First-principles data

r²SCAN+rVV10 gives Cs2O2Se2U (C2/m) a calculated lowest direct energy gap with spin–orbit effects of 1.13 eV.

r²SCAN+rVV10 predicts that CsCuKSb (Cmcm) has a calculated lowest direct energy gap with spin–orbit effects of 0.89 eV.

DFT (r2SCAN) predicts that AcBa2F8Rb (I-4m2) has a calculated lowest direct energy gap with spin–orbit effects of 7.24 eV.

r²SCAN+rVV10 gives Al4CaTe7 (Pmn21) a calculated lowest direct energy gap with spin–orbit effects of 2.01 eV.

r²SCAN+rVV10 gives H4NO2Sb (P21/c) a calculated lowest direct energy gap with spin–orbit effects of 3.52 eV.

r²SCAN+rVV10 predicts that RaSr3Cl8 (I4/mmm) has a calculated lowest direct energy gap with spin–orbit effects of 5.67 eV.

r²SCAN+rVV10 predicts that HgI6K2Sn (R3) has a calculated lowest direct energy gap with spin–orbit effects of 1.64 eV.

r²SCAN+rVV10 predicts that Br6GeHgRb2 (R-3) has a calculated lowest direct energy gap with spin–orbit effects of 1.44 eV.

r²SCAN+rVV10 predicts that BaBiBr6In (P-31c) has a calculated lowest direct energy gap with spin–orbit effects of 1.44 eV.

r²SCAN+rVV10 gives Br4HgSnTl2 (C2/m) a calculated lowest direct energy gap with spin–orbit effects of 1.67 eV.

r²SCAN+rVV10 predicts that Cl3IZn2 (Pmm2) has a calculated lowest direct energy gap with spin–orbit effects of 2.35 eV.

r²SCAN+rVV10 gives Ca2Cl8HgPb (P2/m) a calculated lowest direct energy gap with spin–orbit effects of 3.28 eV.

r²SCAN+rVV10 predicts that K2AgPbBr5 (Cmc21) has a calculated lowest direct energy gap with spin–orbit effects of 2.30 eV.

r²SCAN+rVV10 predicts that BrCl2INb (Immm) has a calculated lowest direct energy gap with spin–orbit effects of 1.24 eV.

r²SCAN+rVV10 predicts that Ba3I8In2 (C2/m) has a calculated lowest direct energy gap with spin–orbit effects of 2.67 eV.

DFT (r2SCAN) predicts that Ac2O2Te (I4/mmm) has a calculated lowest direct energy gap with spin–orbit effects of 2.43 eV.